CaMg4Ag2 in P4_2/mnm, (001) surface, 4.5 Å thick layer by DFT-LDA (remark: doubtful) → density of states within about 0.2 eV of the Fermi level 0.423 states/eV per atom
WCr5 in C2/m, (110) surface, 11.0 Å thick layer by DFT (PBEsol) → density of states within about 0.2 eV of the Fermi level 0.998 states/eV per atom
Co3Ga4 in R-3m, (0001) surface, 19.2 Å thick layer by DFT-LDA → density of states within about 0.2 eV of the Fermi level 0.684 states/eV per atom
Pt3B2 in R-3c, (10-10) surface, 6.8 Å thick layer by DFT (PBEsol) → density of states within about 0.2 eV of the Fermi level 0.390 states/eV per atom
AlB2-type HfB2 in P6/mmm, (11-20) surface, 7.8 Å film by DFT-LDA → density of states within about 0.2 eV of the Fermi level 0.455 states/eV per atom
BaCu4P2 in C2/m by MS0 → density of states within about 0.2 eV of the Fermi level 0.355 states/eV per atom
LaRhIn in P-62m, (10-10) surface, 13.1 Å film by MS0 → density of states within about 0.2 eV of the Fermi level 0.681 states/eV per atom
Ti2Si in P-62m, (10-10) surface, 17.7 Å film by HSE06 hybrid DFT → density of states within about 0.2 eV of the Fermi level 0.470 states/eV per atom
CeO in Fm-3m, (110) surface, 12.2 Å thick layer by HSE06 hybrid DFT → density of states within about 0.2 eV of the Fermi level 0.595 states/eV per atom
LaCuNiGe2 in P4/nmm, (100) surface, 6.3 Å thick layer by r2SCAN meta-GGA → density of states within about 0.2 eV of the Fermi level 0.700 states/eV per atom
WCr2, (10-10)-oriented slab, approximately 8 Å thick by HISS → density of states within about 0.2 eV of the Fermi level 0.540 states/eV per atom
ScCu2Al in Fm-3m, (110) surface, 8.7 Å film by LDA (VWN) → density of states within about 0.2 eV of the Fermi level 0.578 states/eV per atom
BaInGa2Ge in C2 by DFT (PBEsol) → density of states within about 0.2 eV of the Fermi level 0.299 states/eV per atom
ScRh2Si2 in I4/mmm by MGGAC → density of states within about 0.2 eV of the Fermi level 0.403 states/eV per atom
NiCu5Al6 in Cmmm, (010) surface, 12.3 Å film by HSE06 hybrid DFT → density of states within about 0.2 eV of the Fermi level 0.156 states/eV per atom
Mg4La2PtAg in Amm2, (010) surface, 11.0 Å thick layer by r2SCAN meta-GGA → density of states within about 0.2 eV of the Fermi level 0.666 states/eV per atom
NbNiAl2 in P4/mmm, (110) surface, 8.0 Å thick layer by r2SCAN meta-GGA → density of states within about 0.2 eV of the Fermi level 0.504 states/eV per atom
FeCo4Ni7 in P-1, (001) surface, 18.0 Å thick layer by r²SCAN+rVV10 → density of states within about 0.2 eV of the Fermi level 0.823 states/eV per atom, spin polarisation near the Fermi level -68.24 %, largest spin moment on one atom 3.080 μB
TaNbCrRu, (110)-oriented slab, ~11 Å thick, outermost Cr replaced by V by r2SCAN meta-GGA → density of states within about 0.2 eV of the Fermi level 0.678 states/eV per atom, spin polarisation near the Fermi level -3.00 %, largest spin moment on one atom 1.685 μB
TaRh, (001) film, about 11 Å thick ({0001} on the underlying hexagonal axes), with Co for the outermost Rh by r2SCAN meta-GGA (remark: doubtful: this method may have relaxed the cell to another structure than the given one) → density of states within about 0.2 eV of the Fermi level 0.884 states/eV per atom
ordered Ag2Te0.5Se2.5 in I4/m, (110) surface, 18.5 Å thick layer by DFT-LDA → density of states within about 0.2 eV of the Fermi level 0.489 states/eV per atom
Ta4ZnGaC2 in P-6m2 by DFT (PBEsol) → density of states within about 0.2 eV of the Fermi level 0.341 states/eV per atom, shear modulus (Hill average) 118.0 GPa, Young's modulus (Hill average) 295.8 GPa, elastic constant C11 361.8 GPa, elastic constant C12 121.8 GPa, elastic constant C13 134.3 GPa
TiRu2Ni3Al4, (110)-oriented slab, ~8 Å thick, outermost Al replaced by Si by r2SCAN meta-GGA → density of states within about 0.2 eV of the Fermi level 0.613 states/eV per atom
TaRh3 in P63/mmc, (0001) surface, 4.4 Å film by HISS → density of states within about 0.2 eV of the Fermi level 0.693 states/eV per atom